Cu₂Ba₄HgZnO₈ (I4/mmm, no. 139)
functional: MACE-MPA-0 (machine-learned potential)
volume per atom: 18.5 Å³/atom

VNb₂TaN₄ (P-6m2, no. 187)
functional: MACE-MPA-0 (machine-learned potential)
volume per atom: 10.4 Å³/atom

TiZrSi (P4/nmm, no. 129)
functional: PBEsol
volume per atom: 17.1 Å³/atom

HfTi6Sn4 (R-3m)
functional: r2SCAN
volume per atom: 19.1 Å³/atom

Fe4PdPt4 (I4/mmm)
functional: PBEsol
volume per atom: 13.6 Å³/atom

AlZn (P4/mmm, no. 123)
functional: r2SCAN
volume per atom: 15.3 Å³/atom

MgBeGe₂N₄ (Ama2, no. 40)
functional: PBEsol
volume per atom: 10.5 Å³/atom

Rh₅Ir₃ (P4/mmm, no. 123)
functional: PBEsol
volume per atom: 13.7 Å³/atom